First-principles data

- trigonal V3SCl7 in P3m1, No. 156: r²SCAN+rVV10 barrier height for layer gliding 1.40 meV/Å², interlayer slip barrier (harder-to-shear interface if there are two) 1.40 meV/Å²